Computed values

Al7As5Sb2 in R3m, neutral V_{As} center (site 3 of 5), 42-atom cell, chemical potentials of the pure elements | DFT-PBEsol | E_form: 3.9 eV
Zr3TaSe7Te in Cm, neutral Zr_{i} center, 36-atom cell, chemical potentials of the pure elements | HSE06+D3(BJ) (remark: doubtful: it includes the strain energy of another functional's geometry) | E_form: -2.5 eV
La2Au2Al in P4/mbm, neutral V_{Au} center, 30-atom cell, chemical potentials of the pure elements | DFT-r2SCAN | E_form: 1.7 eV
WZ AlAs, neutral V_{As} center, 48-atom simulation cell, As-rich chemical potentials | DFT-r2SCAN | E_form: 4.7 eV
Fe6B2Si in Immm, neutral V_{Fe} center (3-fold site), 36-atom cell, chemical potentials of the pure elements | SevenNet-0 (machine-learned potential) | E_form: 1.8 eV
NbW in P4/nmm, neutral Nb_{W} center, 32-atom simulation cell, W-rich chemical potentials | MACE-MPA-0 (machine-learned potential) | E_form: 0.1 eV
Mg3Y3PdCuAl in P3, neutral Y vacancy, 27-atom cell, from the pure elements | DFT-r2SCAN | E_form: 2.8 eV
Mo4SSeTe6 in Cm, neutral Te_{Mo} center (site 3 of 4), 24-atom cell, chemical potentials of the pure elements | rVV10 | E_form: 3.2 eV
SnSiGe2 in Pmc21, neutral V_{Ge} center (site 1 of 2), 32-atom cell, chemical potentials of the pure elements | optPBE-vdW (remark: doubtful: it includes the strain energy of another functional's geometry) | E_form: 1.4 eV
Ag12Zn3Ga in P4/mmm, neutral Zn_{Ag} center (site 1 of 5), 32-atom cell, chemical potentials of the pure elements | MACE-MPA-0 (machine-learned potential) | E_form: 0.0 eV
Hf2Ti4In2C in I4/mmm, neutral In_{Ti} center, 36-atom cell, chemical potentials of the pure elements | DFT-PBEsol | E_form: 1.0 eV
Sr3Pd6Bi2Sb in P-3m1, neutral Sb_{Bi} center, 36-atom cell, chemical potentials of the pure elements | r2SCAN+D3(BJ) (remark: doubtful: it includes the strain energy of another functional's geometry) | E_form: -0.3 eV
In3Ga2Al3As8 in Cm, neutral Al_{In} center (site 2 of 3), 48-atom cell, chemical potentials of the pure elements | DFT-HSE06 (remark: doubtful: it includes the strain energy of another functional's geometry) | E_form: -0.7 eV
HgI2, neutral Hg vacancy in a sheet, 24-atom cell, Hg-rich | DFT-PBEsol | E_form: 1.4 eV
NbOCl2Br in C2, neutral V_{O} center, 30-atom cell, chemical potentials of the pure elements | r2SCAN+D3(BJ) (remark: doubtful: it includes the strain energy of another functional's geometry) | E_form: 5.0 eV
YSc4AlN6 in P3m1, neutral Y_{Al} center, 48-atom cell, chemical potentials of the pure elements | MACE-MPA-0 (machine-learned potential) | E_form: -0.2 eV
Hf2Ti2VN5 in R-3m, neutral Hf_{Ti} center, 40-atom cell, chemical potentials of the pure elements | r2SCAN-L (remark: doubtful: it includes the strain energy of another functional's geometry) | E_form: -0.2 eV
SrCa2Pd2 in P4/mbm, neutral V_{Ca} center, 30-atom cell, chemical potentials of the pure elements | DFT-PBEsol | E_form: 2.4 eV
Mg2YSnN in P4/mmm, neutral V_{Sn} center, 30-atom cell, chemical potentials of the pure elements | DFT-HSE06 (remark: doubtful: it includes the strain energy of another functional's geometry) | E_form: 3.3 eV
MoAl2 in Cmcm, neutral O_{i} center, 36-atom simulation cell, Al-rich chemical potentials | DFT-PBEsol | E_form: -1.1 eV
Pt2Pd7 in P-62m, neutral V_{Pt} center, 27-atom simulation cell, Pd-rich chemical potentials | PET-MAD-S 1.6 (machine-learned potential) | E_form: 1.3 eV
PdAl6Ge2 in P31m, neutral V_{Al} center (12-fold site), 27-atom cell, chemical potentials of the pure elements | DFT-HSE06 (remark: doubtful: it includes the strain energy of another functional's geometry) | E_form: 0.2 eV
Co2PdNi6 in C2/m, neutral Pd_{Ni} center (next to 3 Co and 9 Ni), 36-atom cell, chemical potentials of the pure elements | DFT-PBEsol | E_form: 0.2 eV
MgSc5Pt4 in P4/mmm, neutral Mg_{Sc} center (site 1 of 3), 40-atom cell, chemical potentials of the pure elements | PET-OMat-S (machine-learned potential) | E_form: 0.6 eV